DFT results

amorphous Ga-Zn oxide (Ga:Zn = 1:1), Zn atom (bonded to 4 O; to 5 O without the defect; 3.01 Å from the defect) at an O vacancy holding two H (charge 0; as two H on metals; the missing O was bonded to 2 Ga and 1 Zn; nearest metals Ga at 1.8 Å, Zn at 2.0 Å, Zn at 3.0 Å, Zn at 3.1 Å and Ga at 3.2 Å) | r2SCAN (remark: such values missed their lab check; a learned potential made the glass; includes a lasting rearrangement of the glass) | quadrupole coupling C_Q of ⁶⁷Zn 35.8 MHz | field-gradient asymmetry η 0.20
amorphous 1:4:1 indium-gallium-zinc oxide, Zn atom (bonded to 4 O; 3.68 Å from the defect) at interstitial H (charge +1; as a hydroxyl; nearest metals Ga at 2.4 Å, Ga at 2.4 Å, Zn at 2.4 Å, Ga at 2.8 Å and Zn at 3.1 Å) | HSE06 on r2SCAN geometries (remark: such values missed their lab check; a learned potential made the glass) | quadrupole coupling C_Q of ⁶⁷Zn 28.6 MHz